First-principles data

AlBrI* → AlI* + Br* on the Al-terminated Al3Ta(110) surface
functional: optB88-vdW//rev-vdW-DF2
remark: this method puts whole depositions too far uphill; the surface itself rearranges
reaction energy (each species adsorbed separately): 0.39 eV

the reaction SiClI2* → SiClI* + I* on Si-terminated tetragonal MoSi2(112)
functional: r²SCAN+rVV10//rev-vdW-DF2
remark: not checked against measurements
reaction energy (each species adsorbed separately): -0.53 eV

the reaction Mo(N(CH3)2)4* + H* → Mo(N(CH3)2)3* + HN(CH3)2* on Mo(321)
functional: optB88-vdW//rev-vdW-DF2
remark: this method puts whole depositions too far uphill
reaction energy (each species adsorbed separately): -0.99 eV

methyl-functionalized amorphous SiO2 (model of SiOCH) with 2.8 Si-CH3/nm² and 1.4 OH/nm², reaction O-H* + Ta(NtBu)(NMe2)3 → O-Ta(NtBu)(NMe2)2* + HNMe2 (Ta(NtBu)(NMe2)3 = (tert-butylimido)tris(dimethylamido)tantalum), 1.45 nm² supercell
functional: ωB97M-V//r²SCAN+rVV10
remark: not checked against measurements; one patch of a glass that a learned potential made; the slab may have a lower form
reaction energy (from the separated reactants to the adsorbed products): -2.25 eV
reaction energy (from the separated reactants to the separated products): -1.55 eV
desorption energy of the gaseous product: 0.70 eV

scission of surface-bound CCHCHCCCH2CH2CO into surface-bound CH2CH2CCCHCHC and CO on Ir(211)
functional: r²SCAN+rVV10//rev-vdW-DF2
remark: not checked against measurements
reaction energy (each species adsorbed separately): -0.87 eV

surface reaction PH3_ads → PH2_ads + H_ads on single-crystal Ru(0001)
functional: RPBE//rev-vdW-DF2
remark: not checked against measurements
reaction energy (each species adsorbed separately): -0.95 eV

the reaction C2H5* → CH3* + CH2* on Si-terminated C49-TiSi2(021) (axes a < c < b)
functional: rev-vdW-DF2
remark: not checked against measurements
reaction energy (each species adsorbed separately): -0.05 eV

the reaction Ti(N(CH3)2)2(NH2)(Cp)* → Ti(N(CH3)2)2(Cp)* + NH2* on N/Ti-terminated TiN(100)
functional: rev-vdW-DF2
remark: this method puts whole depositions too far uphill
reaction energy (each species adsorbed separately): 0.01 eV